Formula, Space group, Theory, Result
tetragonal ordered Hf₀.₅Zr₀.₅RuBi, "P-4m2, No. 115", r2SCAN+SOC, electronic density of states near the Fermi level (within about 0.2 eV) 1.176 states/eV per atom
tetragonal ordered In₀.₅Ga₀.₅As₀.₅P₀.₅, "P-4m2, No. 115", HISS, frequency of the lowest Γ-point optical mode (negative values denote imaginary frequencies) 58.88 cm^-1